DFT results

crystal & symmetry & case & method & result & experiment \\
\hline
α-quartz silica & - & at a pressure of 5 GPa & PBE & lattice constant a 4.813 Å; lattice constant c 5.350 Å; density 2.788 g/cm³; mean distance to the nearest neighbour 1.620 Å; shortest distance from O to its first shell of neighbours 1.620 Å; longest distance from O to its first shell of neighbours 1.627 Å & SiO2 (low quartz (α-quartz), P3121) at ambient pressure: a = 4.913 Å; SiO2 (β-quartz (low-temperature form, trigonal), P3121) at ambient pressure: density = 2.65 g/cm³ (293 K) \\
Cs$_2$O$_6$IBr & Cm & - & SevenNet-0 (machine-learned potential) & shear modulus (Hill average) 8.38 GPa; Young's modulus (Hill average) 21.29 GPa; Poisson's ratio (Hill average) 0.270; longitudinal speed of sound in a polycrystal 2.476 km/s; transverse speed of sound in a polycrystal 1.390 km/s; elastic Debye temperature 165.0 K & - \\
MgTlH3 & Pm-3m & - & PBEsol & hole mass (harmonic mean over directions) 0.398 m_e & - \\
MgHgZn$_3$Se$_5$ & Cm & constrained to the MgHgZn$_3$S$_5$ lattice & PBE & mean distance to the nearest neighbour 2.396 Å; mean distance from the Se site to its 4 nearest neighbours 2.431 Å & - \\